DFT results

InGaZnO₄ (amorphous, low density, 5.53 g/cm³), Ga atom (bonded to 4 O; 3.09 Å from the defect) at an O vacancy holding one H (charge +1; as H on metal; the missing O was bonded to 1 In, 1 Ga and 1 Zn; nearest metals Ga at 1.7 Å, Zn at 2.0 Å, In at 2.3 Å, Ga at 2.8 Å and Ga at 3.3 Å) by DFT-r2SCAN (remark: not checked against measurements; a learned potential made the glass; includes a lasting rearrangement of the glass; without the cell's charged background, about 0.2 eV higher per unit of positive charge; with the core hole its sign may differ) → initial-state Ga 1s core-level binding energy shift relative to the Ga average in the defect-free film 0.09 eV, Ga 1s binding energy shift in the initial-state approximation, relative to the same atom without the defect 0.11 eV